{"formula": "α-cristobalite SiO2(101) with 4.9 single silanols per nm²", "case": "S atom (in a molecule with no bond to the surface; bonded to 2 C; accepting an H bond from O) of intact adsorbed Et2S, coverage 0.61 per nm²", "xc": "r²SCAN on r²SCAN+rVV10 geometries", "atoms-in-molecules (AIM) charge on S in the ground state [e]": -0.07, "q_Bader(S) with the core hole (hole charge included) [e]": -0.03, "Bader electrons gained by the adsorbate upon core-hole creation (overestimates the charge transfer)": 0.10}